Computed values

Q: What does HSEsol give for C1 Hf2 N4 Ti3 (110) (I4mm) (6.5 Å film)?
A: The N(E) within ~0.2 eV of EF is 0.271 states/eV per atom.